formula; case; functional; remark; result
the reaction CH2CHCHC* → CHCHCHC* + H* on W(110); -; harmonic transition-state theory on RPBE//rev-vdW-DF2; -; "log10 of the forward rate constant in s⁻¹ (200 °C) 11.3; log10 of the forward rate constant in s⁻¹ (300 °C) 11.7; log10 of the forward rate constant in s⁻¹ (400 °C) 11.9; log10 of the backward rate constant in s⁻¹ (300 °C, per site at unit coverages) 3.8"
bare TiN(100) surface; "reaction [C5H9O2]* + MoO2Cl2 → Cl* + [C5H9O2]MoO2Cl* at a full inhibitor layer of pivalic acid (bound by tBuCOOH → C5H9O2* + ½ H2; 3.9 per nm²), 1.78 nm² surface unit cell, gas-phase pressure of 10 Pa"; transition-state theory on rev-vdW-DF2//r²SCAN+rVV10; "not checked against measurements; from a constrained structure, not a true saddle; its electronic state is in doubt; the reference layer relaxed to a lower form; with estimated vibrations"; log10 of the reaction probability per collision (400 °C) -30.3
a-SiO2 with a surface OH coverage of 4.1 per nm²; "reaction EtOH → OEt* + H* (by O-H scission, opening one of the surface's Si-O bonds; EtOH = ethanol), 1.45 nm² of surface per supercell"; rev-vdW-DF2//r²SCAN+rVV10; "not checked against measurements; one patch of a glass that a learned potential made; the slab has a lower form"; reaction energy (from the separated reactants to the adsorbed products) -0.71 eV
W_Ni defect 0.7 Å beneath the Si-terminated (111) surface of NiSi2; -; rev-vdW-DF2; this method missed its lab check on pure metals; "substitution energy (W taken from solid W, Ni returned to ferromagnetic solid Ni) 2.07 eV; segregation energy (from the like site 3.8 Å deep, negative if this site is favored) -0.29 eV"